DFT results

AlGa2Zr6(10-10) (space group P-62m), 13.0 Å slab by HSEsol → work function 3.67 eV
AlTaY(100) (space group P4/nmm), 4.1 Å slab by r²SCAN → surface energy 1.64 J/m2
BaSb2Zn2(100) (space group P4/nmm), 7.6 Å slab by PBEsol → calculated band gap 0.00 eV
As2NbTa (space group Imm2), V(Nb)⁰ center, 36-atom supercell at -2.4% (001) epitaxial strain, {001} in tetragonal indexing by optB86b-vdW (remark: doubtful) → net spin moment of the cell 0.247 μB, largest spin moment on one atom 0.019 μB
C4HfMoZr2(010) (space group C2/m), 6.4 Å slab by PBEsol → density of states within about 0.2 eV of the Fermi level 0.376 states/eV per atom
Ge2Ru2Sr(100) (space group I4/mmm), 8.6 Å slab by LDA → work function 4.23 eV
L12 Pt3In (space group Pm-3m), (311) surface, 4.8 Å film by r²SCAN+SOC (remark: doubtful: it includes the strain energy of another functional's geometry) → surface energy 1.68 J/m2
Sc2Se3 (scandium sesquiselenide) (space group R-3), Sn(Sc) center (site 3 of 3), 1-in-16 replacement by r²SCAN+D3(BJ)-ATM → net spin moment of the cell 0.995 μB, largest spin moment on one atom 0.184 μB
Ag2S5Sr2Zr(010) (space group C2/m), 5.8 Å slab by HSE06 → ionization energy 5.18 eV
Ag4HfSc (space group P4/mmm) by r²SCAN → volume 18.5 Å³/atom
Cu4K2Se9Y4 (space group C2/m), V(Cu)⁰ center (5-fold site), 38-atom supercell by HSE06 → calculated widest gap near the Fermi level 1.516 eV, calculated gap between filled and empty levels 0.000 eV
La2P4Rh3Zn (space group P-4m2), In(Zn) center, 1-in-4 replacement by HSE06 (remark: doubtful) → substitution energy 0.71 eV
TaMnTe2, neutral Te-on-Mn antisite in a sheet, 32-atom cell by PBEsol (remark: doubtful) → work function 4.32 eV
Au2BiPd2 (space group P4/mbm), Ni(Au) center, 1-in-12 replacement by HSEsol → density of states within about 0.4 eV of the Fermi level 0.353 states/eV per atom, spin polarisation near the Fermi level -1.18 %
VFe4Ga3 (space group I4/mmm) by PBEsol+DMFT → largest lasting moment of a d shell in the paramagnet 0.441 μB, largest instantaneous moment of a d shell 1.754 μB
LuScO3 (space group P63/mmc), La substituting for Sc, 1 in 6 by DD-RSH-CAM → calculated widest gap near the Fermi level 6.268 eV, calculated gap between filled and empty levels 6.268 eV
CuHgIS (space group Pna21), Cu(S)⁰ center, 32-atom supercell by LDA (remark: doubtful) → net spin moment of the cell 0.000 μB, largest spin moment on one atom 0.000 μB
Ir2Rh(001) (space group I41/amd), 5.7 Å slab by optB88-vdW → work function 5.36 eV
CuH6IrK2 (space group P-3m1), V(Ir)⁰ center, supercell size: 60 atoms, reference: pure elements by PBEsol (remark: doubtful: the cell's symmetry or starting geometry may have kept it from a lower structure) → formation energy 4.87 eV
Ge2NY4(001) (space group I4/mmm), 15.1 Å slab by HSE06 → density of states within about 0.2 eV of the Fermi level 0.499 states/eV per atom
BiSbTe3 (space group Pmn21), 2D form, 1-layer-thick film by rVV10 → hole mass (harmonic mean over directions) 0.700 m_e
MoNbSe4, V(Nb)⁰ center in a sheet, 36-atom supercell by HSE06 → work function 5.55 eV
Mg2Se5TeZn4 (space group Cm) by r²SCAN → hole mass (harmonic mean over directions) 0.384 m_e
C6NbSi3Ta2 (space group P3m1) by HSE06 → density of states within about 0.4 eV of the Fermi level 0.153 states/eV per atom
AlCoNb (space group Amm2), V(Nb)⁰ center (next to 5 Al, 7 Co and 4 Nb), supercell size: 36 atoms, reference: pure elements by PET-OMat-S (machine-learned potential) → formation energy 2.53 eV
Mn2As2O7 (manganese(II) diarsenate) (space group C2/m), (110)-oriented surface, 5.2 Å slab by PBEsol (remark: not the ground state) → ionization energy 5.87 eV
Ge4S2SnTe3 (space group Cm), Se(S) center (3-fold site), 1-in-6 replacement by PBEsol → substitution energy 0.03 eV
Zn3GaO4 (space group I-42m), neutral Ga-on-Zn antisite (site 1 of 2), 32-atom cell, from the pure elements by r²SCAN → formation energy 0.98 eV
SrCoRh4P2 (space group Immm) by PBEsol → formation energy -0.69 eV/atom
AsCd2Ge2P3 (space group C2) by WC (remark: doubtful: it includes the strain energy of another functional's geometry) → formation energy -0.08 eV/atom
LiAgC2 (space group P-6m2), (11-20) surface, 3.8 Å film by r²SCAN → ionization energy 6.47 eV
Cd8Se5Te3 (space group P3m1), V(Se)⁰ center (site 3 of 5), supercell size: 48 atoms, reference: pure elements by N12 (remark: doubtful: it includes the strain energy of another functional's geometry) → formation energy 2.82 eV